Simulation summary

At the HSE06 on r2SCAN geometries level, an O atom (bonded to 3 Ga; 2.25 Å from the defect) at an O vacancy (charge 0; the missing O was bonded to 3 Ga; nearest metals Ga at 1.6 Å, Ga at 1.7 Å, Ga at 2.3 Å, Ga at 3.2 Å and Ga at 3.3 Å) in amorphous Ga-Zn oxide (Ga:Zn = 5:1) (remark: such values missed their lab check; a learned potential made the glass; includes a lasting rearrangement of the glass; the sign means little, as η is near 1) shows a quadrupole coupling C_Q of ¹⁷O of 5.55 MHz.
At the HSE06 hybrid DFT level, Hf on Si's site near the interface of monoclinic HfO2(001) on amorphous SiO2 (interface 2, depth 0.9 Å into a-SiO₂, 4 oxygen neighbors) (remark: one site in one model; shallow levels aren't counted) shows a stable charge with the Fermi level at the VBM of monoclinic HfO2 of 0.00 e and a stable charge with the Fermi level at the CBM of monoclinic HfO2 of -1 e.
According to r2SCAN-D4/SMD//B3LYP-D4 with 12 explicit outer waters, the reaction [Cr(C₃H₂O₄)(H₂O)₄]⁺(aq) ⇌ [Cr(C₃H₂O₄)(OH)(H₂O)₃](aq) + H⁺(aq) (ligand, in any protonation state: malonate) (remark: the same calculation in ωB97M-V/SMD missed its lab check; the method's mean absolute error on like measurements is 2.6 log units) has a pKa at 25 °C of 5.7.
At the r2SCAN on HSE06 geometries level, mercury incorporated on the silicon sublattice in zincblende SiGe (F4̄3m) (an ordered alloy, charge -1, spin 1/2, about Cs symmetry, nucleus: Si with 4 Ge at 2.40 Å, 5.97 Å from the atom with the most spin, mean of 2 alike) (remark: sensitive to the k-mesh) shows a net spin on the atom (in its Voronoi cell) of 0.016 electrons.
According to r2SCAN+rVV10, the RP-type layered perovskite Ca₅Ti₄O₁₃ (stress-free, space group Cmc21) (remark: not checked against measurements) has a mean bond length of Ca of 2.436 Å, a shortest bond of Ca of 2.275 Å, an effective coordination number of Ca of 7, a largest displacement of Ca from its ideal site of 0.25 Å, a mean bond length of Ti of 1.952 Å and a shortest bond of Ti of 1.917 Å.
At the HSE06 on r2SCAN geometries level, a Ga atom (bonded to 4 O; 3.25 Å from the defect) at interstitial H (charge +1; as a hydroxyl; nearest metals Ga at 2.4 Å, Ga at 2.7 Å, Ga at 3.1 Å, Ga at 3.3 Å and Ga at 3.3 Å) in glassy Ga₂O₃ (remark: such values missed their lab check; a learned potential made the glass) shows a quadrupole coupling C_Q of ⁷¹Ga of 25.9 MHz.
According to HSE06 (partly with r2SCAN force constants) + T-matrix and Boltzmann transport, lanthanum incorporated on the indium sublattice in cubic indium(III) arsenide (F4̄3m) (neutral charge state, defect density 1×10²⁰ cm⁻³) (remark: the same calculation in r2SCAN missed its lab check; from a small supercell, whose images affect the defect strongly) has a mean phonon-defect scattering rate (0.5 THz) of 0.67 ns⁻¹, a mean phonon-defect scattering rate (1 THz) of 150 ns⁻¹, a mean phonon-defect scattering rate (1.5 THz) of 82 ns⁻¹ and a mean phonon-defect scattering rate (2 THz) of 40 ns⁻¹.
According to PBEsol ΔSCF on r2SCAN+rVV10 geometries, a C atom (bonded to 2 H, N and C; one of 8 alike) of intact adsorbed Hf(NEt2)4 on hydroxylated monoclinic HfO2(-111), with 2.3 terminal OH and 2.3 bridging OH per nm² (coverage 0.57 per nm²) (remark: its lab check passed, but had no case like this; at best metastable, as a reacted form is lower) has a core-level C 1s binding energy (from the vacuum level of the adsorbate-free surface, calibrated to one measured line) of 290.21 eV.
At the LAK on r2SCAN geometries level, an O atom (bonded to 1 In and 2 Ga; 2.67 Å from the defect) at an O vacancy holding one H (charge -1; as H on metal; the missing O was bonded to 3 Ga; nearest metals Ga at 1.6 Å, Ga at 1.7 Å, Ga at 2.1 Å, Ga at 3.4 Å and Ga at 3.5 Å) in amorphous In-Ga-Zn-O (In:Ga:Zn = 1:4:1) (remark: such values missed their lab check; a learned potential made the glass; metals trap two of the electrons, and in HSE06 such forms are almost never as stable as charge +1) shows a quadrupole coupling C_Q of ¹⁷O of 4.34 MHz.
According to r2SCAN-D4/SMD//B3LYP-D4 with no outer waters and a literature proton hydration energy, the acid dissociation [Hg(C₂H₃N₃)(H₂O)₅]²⁺ ⇌ [Hg(C₂H₃N₃)(OH)(H₂O)]⁺ + 3 H₂O + H⁺ in water (ligand, in any protonation state: 1,2,4-triazole) (remark: the same calculation in ωB97M-V/SMD missed its lab check; the method's mean absolute error on like measurements is 4.0 log units) has a pKa at 25 °C of -5.0.
At the DD-r2SCAN level, beryllium at an interstitial site adjacent to lithium incorporated on the gallium sublattice in alpha-gallium(III) nitride (net magnetization 1 μB (q = +1), 0 μB (q = 0)) (remark: it has rearranged away from the named sites; the same atoms are lower as another defect; such values missed their lab check) shows a vertical emission energy if radiative (electron capture at charge +1) of 2.44 eV and a vertical photoionization energy (hole release from charge +1) of 1.25 eV.
According to DD-r2SCAN, B on Ga's site next to Ga on As's site in zinc-blende GaAs (F-43m) (in its lowest form at each charge) has a lowest principal value of the elastic dipole (positive if it expands the crystal) (charge -1, Fermi level at the valence band top) of -12.1 eV, a middle principal value of the elastic dipole (positive if it expands the crystal) (charge -1, Fermi level at the valence band top) of -6.7 eV and a highest principal value of the elastic dipole (positive if it expands the crystal) (charge -1, Fermi level at the valence band top) of -5.6 eV.
At the harmonic transition-state theory on rev-vdW-DF2 level, the reaction RhCp(CO)2* → RhCp(CO)* + CO* on Rh(211) precovered with 11.2 H per nm² (A = 1.78 nm²) (remark: this method missed its lab check on clean surfaces' barriers; may be too fast, as any rise to the separated fragments isn't counted) shows a log10 of the reaction probability per collision from the gas (300 °C, if the layer doesn't block it) of 0.0.
At the LAK on r2SCAN geometries level, anatase TiO₂ (I41/amd) doped with W on 3.12% of the Ti sites (9.1×10²⁰ cm⁻³) (neutral dopants in a periodic supercell, undoped r2SCAN lattice parameters, without SOC) (remark: not checked against measurements) shows a dopant scattering potential for electrons (rms matrix element times cell volume, between states 0.66 Å⁻¹ apart and 0.12 eV from the band edge) of 56 eV Å³.
According to ωB97X-D3(BJ), the InCl₃ + BBr₃ → InBrCl₂ + BBr₂Cl ligand-exchange transition state in the gas phase (step 2 of the 2-step path with 2S+1 = 1) has a B-Cl distance (bond that the reaction forms) of 1.84 Å and a B-Cl Mayer bond order (bond that the reaction forms) of 1.02.
At the r2SCAN+rVV10 level, the ligand transfer F* + HI → I* + HF, which hands I to a top Hf atom (originally bonded to 6 F) on amorphous-state HfF₄ (cell area 1.39 nm²) (remark: not checked against measurements; one site of one small amorphous model) shows an adsorption energy before reaction (negative if bound) of -0.50 eV, a reaction energy (from the separated reactants to the separated products) of 0.30 eV, a reaction energy (from the separated reactants to the adsorbed products, before desorption) of -0.22 eV and a desorption energy of the gaseous product of 0.52 eV.